{"compound": "Ir2PtAl3", "space_group": "Cmmm", "method": "HSE06", "formation enthalpy [eV atom⁻¹]": -1.13}
{"compound": "V2Pd3", "space_group": "I4/mmm", "method": "MS0", "remark": "doubtful: it includes the strain energy of another functional's geometry", "formation enthalpy [eV atom⁻¹]": -0.33}
{"compound": "indium selenide bromide", "space_group": "P2_1/m", "method": "rev-vdW-DF2", "formation enthalpy [eV atom⁻¹]": -0.75}
{"compound": "NiRhTe", "space_group": "F-43m", "method": "HSE06", "remark": "doubtful: it includes the strain energy of another functional's geometry", "formation enthalpy [eV atom⁻¹]": -0.12}
{"compound": "layered perovskite rubidium tetrafluoromanganate(II)", "method": "r²SCAN", "formation enthalpy [eV atom⁻¹]": -3.00}
{"compound": "HfTiW2C3", "space_group": "Cm", "method": "r²SCAN", "formation enthalpy [eV atom⁻¹]": -0.62}
{"compound": "RhCoAl2", "space_group": "P4/mmm", "system": "P4/mmm order with 67% unlike pairs", "method": "PET-OMat-S (machine-learned potential)", "formation enthalpy [eV atom⁻¹]": -0.82}
{"compound": "ZnInSbTe", "space_group": "R3m", "method": "HSE06", "remark": "doubtful: it includes the strain energy of another functional's geometry", "formation enthalpy [eV atom⁻¹]": -0.38}
{"compound": "Nb2Mn", "space_group": "I4/mmm", "method": "RPA@PBEsol", "remark": "doubtful: it includes the strain energy of another functional's geometry", "formation enthalpy [eV atom⁻¹]": -0.07}
{"compound": "ordered Sn2CTe0.5Se0.5", "space_group": "P-6m2", "method": "r²SCAN+rVV10", "formation enthalpy [eV atom⁻¹]": 0.57}
{"compound": "BaPbCl", "space_group": "R-3m", "method": "rev-vdW-DF2", "formation enthalpy [eV atom⁻¹]": -1.60}
{"compound": "ordered In2S1.5SeTe0.5", "space_group": "Cm", "method": "HSE06+D3(BJ)", "remark": "doubtful: it includes the strain energy of another functional's geometry", "formation enthalpy [eV atom⁻¹]": -0.60}
{"compound": "ordered In0.75Ga0.25As0.5Sb0.5", "space_group": "Pmm2", "method": "r²SCAN", "formation enthalpy [eV atom⁻¹]": -0.28}
{"compound": "La2PtBi2", "space_group": "P6_3/mmc", "method": "SevenNet-l3i5 (machine-learned potential)", "formation enthalpy [eV atom⁻¹]": -0.97}
{"compound": "AlSb2Se", "space_group": "P-1", "method": "PBEsol", "formation enthalpy [eV atom⁻¹]": -0.25}
{"compound": "ordered NiCoSi0.75Ge0.25", "space_group": "Pm", "method": "PET-OMat-S (machine-learned potential)", "formation enthalpy [eV atom⁻¹]": -0.42}